Within PBEsol+D3(BJ), Au2InSb (space group P4/mmm) is found to have a density of states within about 0.2 eV of the Fermi level of 0.406 states/eV per atom and a mean Fermi velocity of 10.48 10⁵ m/s.
Neutral antisite Ca on the Au sublattice in AlAuCa (space group Pnma) (24-atom supercell) was studied in DFT-r2SCAN, where its density of states within about 0.4 eV of the Fermi level equals 0.451 states/eV per atom.